Within SCAN+rVV10, RuPdSi2 [Fm-3m, No. 225] is found to have a volume of 12.9 Å³ per atom. Within r²SCAN+SOC, Y2CuTe [R3m] is found to have a volume of 26.8 Å³ per atom.